{"compound": "PtAl", "space_group": "No. 198", "system": "isolated [100] wire in vacuum, 0.87 nm in diameter,, 20 atoms/cell, cell formula Al10Pt10", "method": "r2SCAN meta-GGA", "remark": "this method missed its lab check on elements' work functions", "workfunction ϕ [eV]": 4.69}
{"compound": "V_O–N complex near the a-Al2O3/a-InGaZnO4 interface", "system": "1.4 Å into the a-Al2O3 from interface 2", "method": "HISS", "remark": "one site in one model; a metastable level in HSE06; includes a wider rearrangement of the stack; the same calculation in HSE06 missed its lab check", "(+3/+2) charge transition level above the VBM of amorphous InGaZnO4 [eV]": 2.26}
{"compound": "amorphous Al2O3 surface bearing 7.2 OH groups per nm²", "system": "reaction Ru(tmm)(CO)3 → Ru(tmm)(CO)2* + CO (Ru(tmm)(CO)3 = tricarbonyl(trimethylenemethane)ruthenium) at a full inhibitor layer of acetylacetone (enol) (bound by Hacac + OH* → C5H7O2* + H2O; 3.6 per nm²), less one molecule per cell,, supercell area 1.11 nm², p_gas = 10 Pa", "method": "transition-state theory on rev-vdW-DF2//r²SCAN+rVV10", "remark": "not checked against measurements; an unconfirmed saddle; one patch of a glass that a learned potential made; the slab has a lower form; with estimated vibrations", "log10 of the forward rate constant from the adsorbed state (s⁻¹) at 250 °C": -8.5}
{"compound": "antiparallel bilayer of PtSe2 on GaSe midway between AbbA BaC and AbbA CbA stacking", "system": "anion positions in capital letters, lowest plane first, strained to remove the lattice mismatch", "method": "DFT-LDA", "remark": "not checked against measurements", "E − E(AbbA BaC) [meV per unit cell]": 14.91, "interlayer separation measured between the facing planes of atoms [Å]": 3.087, "Δφ (electrostatic potential in vacuum, above minus below) [mV]": -173.4}
{"compound": "Al(CH3)BrCl adsorbate on Al3Ti(110), Al-terminated", "method": "rev-vdW-DF2", "change in zero-point energy upon adsorption [eV]": 0, "net charge of the adsorbed species by Bader analysis [e]": -1.06, "adsorbate-induced work function change, one adsorbate per 1.4 nm² [eV]": 0.35, "highest harmonic wavenumber of the adsorbate [cm-1]": 3003}
{"compound": "single Ru atom on freestanding 1H-WSe2 monolayer with two adjacent Se vacancies in the top Se layer", "method": "rev-vdW-DF2 on r²SCAN+rVV10 geometries", "remark": "not checked against measurements", "through-layer migration barrier for an atom landing on the upper face, relative to its landing site [eV]": 3.91, "ΔE‡ for upward passage through the sheet, relative to the landing site on the lower face [eV]": 1.09}
{"compound": "polar o-Hf0.5Zr0.5O2 with 6.25% of the cations replaced by Y and 1.56% of the O sites left vacant as compensation", "system": "polar-phase (001) in-plane lattice, ε_∥ = -3%, this phase in its lowest-energy epitaxial orientation, single quasirandom Hf15Zr15Y2O63 supercell", "method": "DFT (PBEsol)", "remark": "not checked against measurements", "shortest cell edge in the pseudocubic setting [Å]": 4.898, "intermediate pseudocubic lattice constant [Å]": 5.096, "largest pseudocubic lattice parameter [Å]": 5.316}
{"compound": "bare TiN(100) surface", "system": "reaction Ru(chd)(CO)3 → Ru(chd)(CO)2* + CO* (Ru(chd)(CO)3 = tricarbonyl(1,3-cyclohexadiene)ruthenium) at a full inhibitor layer of butylphosphonic acid (bound by BuPO3H2 → PC4H10O3* + ½ H2; 5.6 per nm²), less one molecule per cell,, A = 1.78 nm² per cell", "method": "optB88-vdW//r²SCAN+rVV10", "remark": "not checked against measurements; from a constrained structure, not a true saddle", "transition-state level, with the zero of energy at the separated reactants [eV]": 3.85, "activation barrier from the adsorbed state [eV]": 4.61, "ΔE‡ shift of the TS level by the inhibitor (inhibited − uninhibited, best site on each) [eV]": 4.60}